Within PBEsol, rhombohedral Bi (+1.5% biaxial strain parallel to (0001)) is found to have a calculated band gap of 0.0 eV. As measured, unstrained Bi (R-3m) has a smallest direct gap of 0.01 eV (0 K, L-point gap of a semimetal, indirect band overlap).

Ga2BiCl (space group P-6m2) was studied in rev-vdW-DF2, where its density equals 5.427 g/cm³, its mean distance to the nearest neighbour equals 2.657 Å, its lattice constant a equals 3.719 Å, its lattice constant c equals 19.62 Å and its mean distance from the Bi site to its 3 nearest neighbours equals 2.832 Å.

ordered Sc₀.₅In₀.₅N (space group R-3m) was studied in PBE0, where its calculated band gap equals 3.8 eV.

AlBN2 (space group Pmmn) was studied in HSEsol, where its calculated band gap equals 4.6 eV.

Within r²SCAN, ordered In₀.₆Al₀.₄As (space group Cm) (+1.5% biaxial strain parallel to (001)) is found to have a volume of 26 Å³/atom.

Within PBEsol, ZnCdGaAl3O8 (space group R3m) (+1.5% biaxial strain in the (0001) plane) is found to have a strain normal to the (0001) plane of -1.024 %.

ordered In₀.₅Al₀.₅Sb (space group P-4m2) (+2.4% strain along the [001] axis, no transverse cell relaxation) was studied in GW (G0W0@LDA), where its calculated smallest direct gap equals 0.831 eV.

As₄In₅N (space group I-4m2) was studied in PET-OMat-S (machine-learned potential) (remark: without LO-TO splitting), where its highest zone-center phonon equals 356 cm-1.

MnFePt₂ intermetallic (space group P4/mmm) was studied in PBE (remark: not the ground state), where its volume equals 14 Å³/atom.

ordered PbS₀.₅Se₀.₅ (space group P4/mmm) (-2.4% biaxial strain parallel to (110)) was studied in PET-OMat-S (machine-learned potential), where its energy relative to the unstrained cell equals 14.58 meV/atom and its mean in-plane stress, positive in tension equals -3.582 GPa.

Within PBEsol, strontium calcium hafnium oxide (Sr₂CaHf₃O₉) (space group P4/mmm) (under an applied pressure of 4.5 GPa) (remark: doubtful) is found to have a hole mass (harmonic mean over directions) of 1.211 m_e.

matlockite-type BaFI (space group P4/nmm) (-0.8% uniaxial strain along [100]) was studied in PBEsol, where its electron effective mass equals 0.46 m_e.

ordered Rb₂K₀.₅Na₀.₅AuO (space group P4/mmm) (-1.5% biaxial strain parallel to (001)) was studied in HSE03, where its calculated smallest direct gap equals 1.174 eV.

Within PBE, CNTaTi (space group R3m) is found to have a density of states within about 0.2 eV of the Fermi level of 0.342 states/eV per atom and a mean Fermi velocity of 6.554 10⁵ m/s.

Pt5NiSi3 (space group Amm2) (-3% biaxial strain in the (001) plane, other dimensions held) was studied in PBEsol, where its mean distance to the nearest neighbour equals 2.363 Å, its shortest distance from Si to its first shell of neighbours equals 2.298 Å and its longest distance from Si to its first shell of neighbours equals 2.614 Å.

Within PBE+D3, AsGaInN (space group R3m) ([0001], [1-100] shear strain component = +3.38%) is found to have a density of states within about 0.2 eV of the Fermi level of 0.326 states/eV per atom.

Within PBEsol, WZ AlAs is found to have an energy relative to the zinc blende structure of 4.78 meV/atom.

Within PBEsol, InWO3 (space group Pm-3m) (+1.5% uniaxial strain along [001], other dimensions held) (remark: doubtful) is found to have a density of states within about 0.2 eV of the Fermi level of 0.242 states/eV per atom.

Within PBE, bismuth ruthenium oxide (BiRuO₃) (space group R3c) (-3% biaxial strain parallel to (0001)) is found to have a density of states within about 0.2 eV of the Fermi level of 0.783 states/eV per atom, an energy relative to the unstrained cell of 16.35 meV/atom and a mean in-plane stress, positive in tension of -5.299 GPa.

Within MACE-MPA-0 (machine-learned potential), magnesium cadmium mercury selenide (MgCdHgSe₃) (space group P3m1) is found to have a volume of 29 Å³/atom.

Within r²SCAN, HMnO₂ (space group Pmn2₁) (remark: not the ground state) is found to have a density of 4.298 g/cm³, a mean distance to the nearest neighbour of 1.382 Å, a lattice constant a of 2.884 Å, a lattice constant b of 4.470 Å, a lattice constant c of 5.271 Å and a mean distance from the Mn site to its 6 nearest neighbours of 2.051 Å. Measurements on HMnO2 (monoclinic, P21/c) find a density of 4.3 g/cm³ (298 K).

Within PBE, FO₇Sb₃ (space group Cmmm) (+1% biaxial strain parallel to (010)) is found to have a longest distance from O to its first shell of neighbours of 2.126 Å and a strain normal to the (010) plane of -0.334 %.

tungsten molybdenum silicide (W₂MoSi₆) (space group C2/m) (+1.5% strain applied along the [100] axis) was studied in PET-OMat-S (machine-learned potential), where its energy relative to the unstrained cell equals 3.881 meV/atom and its uniaxial stress, positive in tension equals 6.008 GPa.

tungsten sulfide (WS₃) (space group P4/nmm) (under an applied pressure of 1.5 GPa) was studied in LDA, where its volume equals 26 Å³/atom.